DFT results

## orthorhombic BeCd3Te4 in Pmm2
r2SCAN results
calculated band gap: 1.53 eV

## tetragonal PdRh2Pt in I-4m2
PBEsol results
calculated band gap: 0.00 eV